DFT results

DFT-LDA run on Pb4SnSe5 (I4/mmm), +0.75% shear strain between [100] and [001] finished: average nearest-neighbor distance ⟨dNN⟩ = 2.989 Å, distance from tin to the closest atom in its first coordination shell = 2.946 Å, longest Sn bond length in the first coordination shell = 3.008 Å
DFT (PBE) run on SrF2 (Pnma), +1.2% shear strain between [001] and [010] finished: average nearest-neighbor distance ⟨dNN⟩ = 2.489 Å, distance from fluorine to the closest atom in its first coordination shell = 2.470 Å, longest F bond length in the first coordination shell = 2.631 Å
DFT (PBEsol) run on orthorhombic Pd7Fe3Mn2 (Fmmm), keeping the Mn2Fe3Ni7 lattice finished: average nearest-neighbor distance ⟨dNN⟩ = 2.461 Å, average Pd-site bond length (12 nearest neighbors) = 2.488 Å
r2SCAN meta-GGA run on orthorhombic Al2Cu3Ni3 (Pmm2), keeping the Ni3Cu3Sn2 lattice finished: average nearest-neighbor distance ⟨dNN⟩ = 2.618 Å, average Al-site bond length (12 nearest neighbors) = 2.658 Å
PBE+D3(BJ) run on SnSSe (P-3m1), -2.4% biaxial strain in the (0001) plane, other dimensions held finished: average nearest-neighbor distance ⟨dNN⟩ = 2.615 Å, distance from selenium to the closest atom in its first coordination shell = 2.678 Å, longest Se bond length in the first coordination shell = 2.678 Å
DFT (PBE) run on orthorhombic Al2TaTi (Pmmm), keeping the TiTaSi2 lattice finished: average nearest-neighbor distance ⟨dNN⟩ = 2.596 Å, average Al-site bond length (12 nearest neighbors) = 2.815 Å
DFT (PBEsol) run on trigonal AlGaNAs (P3m1), keeping the GaAlNP lattice finished: average nearest-neighbor distance ⟨dNN⟩ = 2.047 Å, average As-site bond length (4 nearest neighbors) = 2.314 Å
r2SCAN meta-GGA run on tetragonal Nb5Te4 (I4/m), keeping the Nb5Se4 lattice finished: average nearest-neighbor distance ⟨dNN⟩ = 2.692 Å, average Te-site bond length (6 nearest neighbors) = 2.761 Å